Calculated properties

According to r2SCAN meta-GGA, AlN (space group P63mc) (wurtzite structure, in uniaxial strain normal to (11-20), lateral lattice held) has a d(Al–N) of the most stretched bond at tensile strain ε = 0% of 1.887 Å, a d(Al–N) of the most stretched bond at tensile strain ε = 1.2% of 1.897 Å, a d(Al–N) of the most stretched bond at tensile strain ε = 3% of 1.913 Å, a d(Al–N) of the most stretched bond at tensile strain ε = 6% of 1.942 Å, a d(Al–N) of the most stretched bond at tensile strain ε = 9% of 1.973 Å and a d(Al–N) of the most stretched bond at tensile strain ε = 12% of 2.008 Å.